Calculations on the Mo interstitial (Mo_{i}) in sapphire (aluminum oxide) (charge +2, spin 1, about S6 symmetry, nucleus: Mo with 6 O at 2.07 Å and 2 Al at 2.30 Å, part of the defect and with the most spin) with hybrid DFT (HSE06) (remark: transition-metal guests' couplings missed their lab check; the orbital term is left out, and may be large) yield an a_iso for molybdenum-95 of 103 MHz and an anisotropic ⁹⁵Mo hyperfine constant b (A∥ = a + 2b) of 11.4 MHz.
With HSE06 on r2SCAN geometries, we obtain for an O atom (bonded to 3 Ga at 1.80 to 1.93 Å) in a-GaZnO (Ga:Zn = 5:1) (defect-free, melt-quenched sample 3) (remark: such values missed their lab check; a learned potential made the glass) a ¹⁷O quadrupole coupling constant (C_Q) of 5.58 MHz.
Calculations on a Ga atom (neighbours O at 1.81, 1.83 and 1.88 Å; H at 1.56 Å; nearest metal Ga at 2.78 Å; 1.56 Å from the defect) at interstitial H (charge -1; as H on metal; nearest metals Ga at 1.6 Å, Ga at 2.3 Å, Ga at 2.5 Å, Ga at 2.7 Å and Ga at 3.0 Å) in amorphous In-Ga-Zn oxide (In:Ga:Zn = 2:3:1) with r2SCAN ΔSCF (remark: not checked against measurements; a learned potential made the glass; usually not the lowest form at this charge; without the cell's charged background, about 0.2 eV higher per unit of positive charge) yield a Ga 2p BE shift vs. mean Ga BE of the defect-free film of -0.45 eV.
With r2SCAN on r2SCAN+rVV10 geometries, we obtain for a Hf atom (in a molecule with no bond to the surface; bonded to O and 11 C) of intact adsorbed Hf(MeCp)2Me(OMe) on α-cristobalite SiO2(101) with 2.4 OSiMe3 and 2.4 OH per nm² (coverage 0.61 per nm²) (remark: one of several forms of this termination) a ground-state QTAIM charge of Hf of 2.20 e, a QTAIM charge of Hf in the presence of the core hole, including the hole's charge of 2.12 e and an increase in the adsorbate's Bader electron population with the core hole (an overestimate of the charge transfer) of 0.05.
With HSE06 on r2SCAN geometries, we obtain for a Ga atom (bonded to 4 O; 2.57 Å from the defect) at interstitial H (charge +1; as a hydroxyl; nearest metals Ga at 2.4 Å, Ga at 2.6 Å, Ga at 2.6 Å, In at 2.6 Å and In at 2.9 Å) in amorphous In-Ga-Zn-O (In:Ga:Zn = 3:2:1) (remark: such values missed their lab check; a learned potential made the glass) a ⁷¹Ga quadrupolar coupling constant C_Q of -21.0 MHz.
With optB88-vdW//rev-vdW-DF2, we obtain for the reaction 65/3 CuAl2(s) + Cu(hfac)(cod)(g) → 2/3 Al2O3(s) + 13/3 Al4C3(s) + 2 AlF3(s) + 68/3 CuAl(s) + 13/2 H2(g) (cod: 1,5-cyclooctadiene, hfac: hexafluoroacetylacetonate) (remark: this method missed its lab check, putting depositions too far uphill) a reaction energy without zero-point or thermal corrections of -32.49 eV, a Gibbs reaction energy at 200 °C, all gases at 1 bar each of -35.37 eV, a Gibbs reaction energy at 300 °C, all gases at 1 bar each of -35.60 eV and a Gibbs reaction energy at 400 °C, all gases at 1 bar each of -35.85 eV.
Calculations on the gas-phase ligand exchange SiH2I2 + SiH(CH3)3 → SiH3I + SiI(CH3)3 with r2SCAN-D4//ωB97X-D3(BJ) (remark: not checked against measurements) yield an enthalpy change of the reaction at 298 K of -22.3 kJ/mol.
Calculations on the ligand transfer F* + SiCl4 → Cl* + SiFCl3, which hands Cl to a top Mg atom (originally bonded to 5 F) on MgF2(110) slab (surface unit cell of 1.58 nm²) with rev-vdW-DF2//r2SCAN+rVV10 (remark: not checked against measurements; the ligand ends on another atom) yield a ΔE (separated reactants → separated products) of -0.06 eV and a desorption energy of the product molecule of 0.07 eV.
Calculations on dangling bond on a Si atom bonded to three Si, with added O, near the interface of nitrided SiO2 on Si(001) (1.4 Å deep in Si, measured from interface 1) with DFT (r2SCAN) (remark: one site in one model; the site was built around H, so may be tight; a lower structure may be missing; the passivant also bonds to other atoms; not checked against measurements) yield an energy gain on capture of a free O atom (positive if bound) without change of the charge state -1 of 6.20 eV, an O detachment energy to a free atom (electron chemical potential at the Si valence band top, positive if bound) of 5.63 eV, an oxygen binding energy referenced to the free atom for a Fermi level in the middle of the silicon band gap (positive when bound) of 6.01 eV and an Eb vs. free O atom (EF = EC of Si, positive if bound) of 6.20 eV.
With r2SCAN on HSE06 geometries, we obtain for the N-Mg pair (N_{C}–Mg_{C}) in carbon (C) (Fd-3m, cubic) (charge +1, spin 1, about C3v symmetry, nucleus: C with 4 C at 1.53 to 1.54 Å, 3.7 Å from the atom with the most spin, mean of 6 alike) (remark: in a test radical the isotropic part was over 25% off the all-electron value) a ¹³C isotropic hyperfine parameter a_iso of 2.93 MHz and a dipolar part of the ¹³C hyperfine interaction, (A∥ − A_iso)/2 of 0.89 MHz.
Calculations on wurtzite ZnO with Li on 16.7% of the cation sites and Y on 16.7% of the cation sites (stress-free, one quasi-random Zn32Li8Y8O48 cell) with HSE06 on r2SCAN+rVV10 geometries (remark: this method missed its lab check) yield a calculated E_gap (counting any defect levels) of 3.14 eV.
With rev-vdW-DF2, we obtain for the reaction AlH(CH3)2* → AlH(CH3)* + CH3* on Al-terminated RuAl(100) precovered with 1.9 dmbd per nm² (1.61 nm² cell, dmbd: 2,3-dimethylbutadiene) (remark: this method missed its lab check on clean surfaces' barriers) an activation barrier relative to the adsorbed reactant of 0.83 eV and an apparent activation energy relative to the gas-phase reactant of -0.94 eV.
Calculations on a C atom (bonded to N and 3 C; one of 2 alike) of intact adsorbed W(NtBu)2(NMe2)2 on bare, distorted (100) surface of cubic TaN (adsorbed at a surface density of 0.65 × 10¹⁴ per cm²) with r2SCAN on r2SCAN+rVV10 geometries (remark: the thin slab distorts; the surface is metastable, as it has a lower form; at best metastable, as a reacted form is lower; a bond of the surface opens; the hole is probably overscreened in this small cell; a charge-transfer final state, so the main line may lie higher) yield a QTAIM charge of C in the presence of the core hole, including the hole's charge of -0.60 e and an increase in the adsorbate's Bader electron population with the core hole (an overestimate of the charge transfer) of 0.71.
Calculations on an ordered monolayer of the phosphonic acid C6H7O3P (R-PO(OH)2 → RPO3H* + ½ H2, R = phenyl) on bare ZrN(100) with BEEF-vdW on rev-vdW-DF2 geometries (remark: not checked against measurements; a small difference, which magnifies errors) yield a ΔE per added molecule (3.18 → 3.82 molecules/nm², ΔE < 0 favorable) of -3.5 eV and a ΔE per added molecule (3.82 → 4.77 molecules/nm², ΔE < 0 favorable) of -2.5 eV.
With HSE06 on r2SCAN geometries, we obtain for an In atom (neighbours O at 2.08, 2.13, 2.17 and 2.27 Å; H at 2.00 Å; nearest metal Zn at 3.01 Å; 2.0 Å from the defect) at an O vacancy holding one H (charge 0; as H on metal; the missing O was bonded to 2 In and 2 Zn; nearest metals In at 1.7 Å, In at 2.1 Å, Zn at 2.5 Å, Zn at 2.7 Å and Zn at 2.9 Å) in amorphous In-Ga-Zn-O (In:Ga:Zn = 5:1:6) (remark: a learned potential made the glass; it may ionize in a larger cell; this form is never the stable one in HSE06) a s-channel spin population in the atom's projector augmented-wave sphere of 0.015 electrons, a p-electron spin moment of the atom within its PAW sphere of 0.021 electrons and a nd↑ − nd↓ in the atom's PAW sphere of 0.009 electrons.
Calculations on Cu2O(111) (initially clean) + 2.4 HCl(ads) per nm² (surface unit cell of 1.24 nm²) with r2SCAN+rVV10 (remark: a rebuilt layer, which a real surface needn't reach; from a provisional projection) yield a mean ICOHP of the intact back bonds to Cu, O before the modification (surface Cu bonded to 1 Cl of the added atoms) of -1.35 eV and a mean ICOHP of the intact back bonds to Cu, O after the modification (surface Cu bonded to 1 Cl of the added atoms) of -1.15 eV.
Calculations on an O atom (bonded to 3 In and 1 Zn at 1.90 to 2.35 Å) in amorphous In-Ga-Zn-O (In:Ga:Zn = 3:1:1) (defect-free, melt-quenched sample 7) with HSE06 on r2SCAN geometries (remark: such values missed their lab check; a learned potential made the glass; the sign means little, as η is near 1) yield a ¹⁷O quadrupole coupling constant (C_Q) of -3.24 MHz.
With HSE06 on r2SCAN geometries, we obtain for an O atom (neighbours In at 2.14 Å (which has 4 O), In at 2.21 Å (6 O), In at 2.27 Å (5 O), In at 2.27 Å (6 O); 2.16 Å from the defect) at an O vacancy (charge +2; the missing O was bonded to 3 In and 1 Ga; nearest metals In at 2.1 Å, In at 2.2 Å, In at 2.6 Å, Ga at 2.6 Å and In at 3.6 Å) in amorphous In-Ga oxide (In:Ga = 3:1) (remark: such values missed their lab check; a learned potential made the glass) a ¹⁷O quadrupole coupling constant (C_Q) of 1.13 MHz and an asymmetry ηQ of the quadrupole coupling tensor of 0.74.
Calculations on La on Ba's site in rhombohedral BaTiO3 (R3m) with DFT (r2SCAN) (remark: this charge state isn't settled) yield a nearest-neighbor La-O distance (charge state 0) of 2.57 Å and an off-center displacement of La (charge state 0) of 0.15 Å.
With DFT (r2SCAN), we obtain for Sn-site Ni (Ni_{Sn}) in rutile tin dioxide (global-minimum configuration found for each charge state) (remark: the spin is unsure; not checked against measurements) a (0/-) charge transition level above the VBM of 1.18 eV, a pressure coefficient of the (0/-1) transition level relative to the valence band maximum of 38 meV/GPa and a ∂(E_CBM − ε(0/-1))/∂P of 16 meV/GPa.
With r2SCAN-D4/SMD//B3LYP-D4, we obtain for Ga-P bond oxidation in an aqueous medium with HO2⁻ as the oxidant (GaP represented by a Ga(OH)2(H2O)-PH2 cluster) (stepwise oxidative pathway, 1 M etchant, 3 added explicit waters) (remark: this method missed its lab check; includes the metal's uptake of water; the metal may hold too few waters) a first-TS Gibbs energy measured from the separated reactants, P-O forms, O-O breaks and 2 H transfers, 25 °C of 5.0 kJ/mol, a Gibbs energy of the intermediate relative to the separated reactants (with the bond whole and no new group other than water on the metal after the oxidant has split, 25 °C) of -381.6 kJ/mol and a Gibbs free energy of TS2 (Ga–P bond cleavage with 2 H transfers) relative to the separated reactants at 25 °C of -341.1 kJ/mol.
With r2SCAN+rVV10, we obtain for Ba,Ta co-doped antipolar orthorhombic Pbca ZrO2 with 6.25% Ba and 12.5% Ta on the cation sites (0 GPa, Zr26Ta4Ba2O64 quasirandom supercell, single configuration) an ECN of Ta of 6.4, a mean Ta bond length of 2.039 Å, an ECN of Zr of 6.7, a mean Zr bond length of 2.151 Å, an ECN of Ba of 7.0 and a mean Ba bond length of 2.518 Å.
Calculations on the reaction NH3(g) + CH3* → NH2* + CH4(g) (exchange with a surface group; the molecule's H atom bonds to the surface group's C atom, and the rest of the molecule stays on the surface) at a surface Ga atom on otherwise H-covered GaN(0001), strained by −1.5% in its plane (H on three top atoms in four, a neighbouring Ga bears H, 1.02 nm² cell) with r2SCAN+rVV10 yield a zero-point vibrational energy (ZPVE) correction to the barrier height, measured from the adsorbed state of -0.17 eV, a ΔE_ZPE of the TS with respect to the separated reactants of -0.02 eV, a change in the pre-reaction adsorption energy on including ZPE of 0.15 eV and a change in the reaction energy on including ZPE, for separated reactants going to separated products of 0.04 eV.
With B3LYP-D4/C-PCM, we obtain for the aqueous cleavage of the Ti-O bond of Ti(OH)3-OTi(OH)3 (a cluster model of TiO2) by F⁻ (no further explicit waters, etchant at 1 mol/L, a path on which the metal first binds the new group) (remark: this method missed its lab check; the metal has fewer neighbors than in many solids, so may react far more easily than its film; the metal may hold too few waters; with so few waters the barrier may be far off; ωB97M-V's barriers on metals are below measured ones; forms with a further bridge, which can be much lower, were left out) a G(top) − G(bottom) at 25 °C for the two points that set the ωB97M-V barrier of 54.2 kJ/mol.
Calculations on an N vacancy near the interface of SiO2 on Si3N4 (model 2) (distance to interface 2 = 6.3 Å, in a-Si3N4, Si coordination number 3) with DFT (r2SCAN) (remark: one site in one model; a metastable level in HSE06; the glass itself may hold the carrier; the same calculation in HSE06 missed its lab check) yield an ε(+2/0) − E_VBM, a-Si3N4 of 0.79 eV.
Calculations on a surface O atom (bonded to H and Ta, and to Ta of the adsorbate; 2.2 Å below the adsorbate-free surface's top heavy atom) beside the adsorbed product of the step O-H* + Ta(NtBu)(NEt2)3 → O-Ta(NtBu)(NEt2)2* + HNEt2 on amorphous Ta2O5 with 4.7 OH per nm² (coverage 0.79 per nm²) with HSE06 ΔSCF on r2SCAN+rVV10 geometries (remark: its lab check passed, but had no case like this; one small patch, and a learned potential made the glass; the surface is metastable, as it has a lower form; the product may have lower forms) yield an O 1s core-level binding energy (CLBE, from the surface's pre-adsorption vacuum level, aligned to one measured peak) of 536.11 eV and an oxygen 1s core-electron binding energy shift (ΔCEBE) from the same level in the substrate of 0.80 eV.
Calculations on the gas-phase oxidative addition of CH3CH2I to Ir(Me-amd)(CO)2, giving Ir(Me-amd)(C2H5)I(CO)2 (Me-amd: N,N'-dimethylacetamidinate) with transition-state theory with Eckart tunneling on ωB97M-V//ωB97X-D3(BJ) (remark: this method missed its lab check on rates; may be far slower at low pressure; backside and radical paths weren't searched) yield a base-10 logarithm of the high-pressure-limit probability of reaction per collision at 100 °C of -29.2, a base-10 logarithm of the high-pressure-limit probability of reaction per collision at 200 °C of -24.3, a base-10 logarithm of the high-pressure-limit probability of reaction per collision at 300 °C of -21.1 and a base-10 logarithm of the high-pressure-limit probability of reaction per collision at 400 °C of -18.8.
Calculations on the band of the bend of OH bonded to Ga and In (the lower in wavenumber of 2 such; one mode per cell) at the reacting site before the step O-H* + O-SiMe2(NMe2)* → (O)2SiMe2* + HNMe2 (earlier: SiMe2(NMe2)2 binds at O-H and loses NMe2 as HNMe2) on a-InGaZnO4 with 6.9 surface OH sites per nm² (1.2 nm² supercell) with rev-vdW-DF2 (remark: such values missed their lab check in r2SCAN+rVV10; one small patch, and a learned potential made the glass) yield an ω_harm of 987 cm⁻¹.
With HSE06 on r2SCAN geometries, we obtain for an Mn atom inserted into amorphous HfO2 (EF = Eg/2 above the VBM) (remark: not checked against measurements; a learned potential made the glass) a lowest-energy charge state of 2 e.
With r2SCAN+rVV10, we obtain for a T-phase (P42/nmc) Hf0.5Zr0.5O2 (101) film with 5 layers of metal ions and vacuum on both sides (Miller indices referred to a 3.6 × 3.6 × 5.2 Å cell, alternating Hf and Zr planes, 4 O adsorbed as peroxide per 45 Å² cell on each surface) (remark: not checked against measurements; it may have no barrier to the lower form; only metastable) an expansion (+) or contraction (−) of the 1–2 cation layer spacing relative to bulk (numbering starts at the face with the higher vacuum level) of 3.6 %, an expansion (+) or contraction (−) of the 2–3 cation layer spacing relative to bulk (numbering starts at the face with the higher vacuum level) of 0.8 %, an expansion (+) or contraction (−) of the 3–4 cation layer spacing relative to bulk (numbering starts at the face with the higher vacuum level) of 1.8 % and an expansion (+) or contraction (−) of the 4–5 cation layer spacing relative to bulk (numbering starts at the face with the higher vacuum level) of 5.9 %.
With PBEsol on rescaled r2SCAN geometries, we obtain for the substitutional-interstitial Pt-H pair (Pt on the Ni site) in nickel monosilicide (NiSi) (Pnma, orthorhombic) (MnP-type structure, 96-site supercell) (remark: not checked against measurements) a binding energy Eb in the most energetically favorable arrangement identified (positive values indicate attraction) of 0.019 eV.
With RPBE, we obtain for beryllium oxide (BeO) (P6_3mc, hexagonal) (wurtzite phase, under uniaxial tensile stress in the [10-10] direction) (remark: the same calculation in r2SCAN missed its lab check) an ideal strength in tension (first peak of the true stress vs. strain curve) of 31.8 GPa.